Computed values

formula	case	theory	remark	oxygen 1s core-level binding energy minus its mean value in the film without defects [eV]
amorphous In-Ga-Zn oxide (In:Ga:Zn = 1:3:2)	O atom (neighbours Ga at 1.84 Å (which has 4 O), Ga at 1.88 Å (5 O), In at 2.17 Å (5 O)), defect-free, quenched sample 7	LAK ΔSCF on r2SCAN geometries	not checked against measurements; a learned potential made the glass	0.33
amorphous InGaZnO4 generated with a cooling rate of 270 K/ps	O atom (neighbours Ga at 1.99 Å (which has 5 O), In at 2.06 Å (4 O), In at 2.07 Å (5 O); 3.16 Å from the defect) at an O vacancy (charge 0; the missing O was bonded to 2 In, 1 Ga and 1 Zn; nearest metals Zn at 1.8 Å, In at 1.9 Å, In at 2.7 Å, Ga at 3.3 Å and Ga at 3.5 Å)	HSE06 ΔSCF on r2SCAN geometries	not checked against measurements; a learned potential made the glass; includes a lasting rearrangement of the glass	-0.06